Simulation summary

## tetragonal copper dialuminide (I4/mcm, #140), randomly distributed substitutional Zr on Al sites, 6.2 per 100 lattice sites, or 9% of the Al sites
DFT-PBEsol results
remark: many defects may have changed form on relaxing; not fully relaxed
density ρ: 4.84 g/cm3
relative volume difference from the pristine crystal with the same number of sites (uncertain by 0.5 percentage points or more): 2.3 %

## cubic scandium trialuminide (Pm-3m, #221), randomly distributed substitutional In on Al sites, 25.0 per 100 lattice sites, or 33% of the Al sites
DFT-PBEsol results
density ρ: 4.75 g/cm3
relative volume difference from the pristine crystal with the same number of sites (uncertain by 0.5 percentage points or more): 10.2 %

## polar orthorhombic (Pca21) HfO2 with La on 12.5% of the cation sites and compensating vacancies on 3.12% of the O sites, (001) film at +2% biaxial strain, one quasi-random Hf28La4O62 cell
r2SCAN+rVV10 results
remark: the polar phase is strongly distorted
density ρ: 9.578 g/cm3
effective polar vibrational mode frequency: 259 cm-1

## solid Ti(C10H24N2P)2(NMe2)2 (C10H24N2P has SMILES CN(C)P(=[N-])(C(C)(C)C)C(C)(C)C), molecular crystal, space group P21/c, 4 formula units per primitive cell
rev-vdW-DF2 results
mass density: 1.127 g/cm3
unit cell dimension along the unique axis: 15.910 Å